{"compound": "ordered Al₀.₅Ga₀.₅Sb₀.₇₅As₀.₂₅", "space_group": "P3m1, trigonal", "method": "SCAN", "remark": "doubtful: the gap is so narrow that the bands may be inverted", "hole conductivity effective mass (directional harmonic mean) [m_0]": 0.113}
{"compound": "C₂I₄O₂Pt₂", "space_group": "C2/c, monoclinic", "system": "(010) biaxial strain, ε = -1.6%", "method": "r²SCAN+D3(BJ)", "remark": "doubtful", "hole conductivity effective mass (directional harmonic mean) [m_0]": 1.920}
{"compound": "thortveitite-type Sc₂Ge₂O₇", "method": "DFT-r2SCAN", "remark": "doubtful", "hole conductivity effective mass (directional harmonic mean) [m_0]": 3.939}
{"compound": "ordered Mg₀.₂₅Zn₀.₇₅S₀.₅Te₀.₂₅Se₀.₂₅", "space_group": "Pm, monoclinic", "method": "DFT (LDA)", "hole conductivity effective mass (directional harmonic mean) [m_0]": 0.306}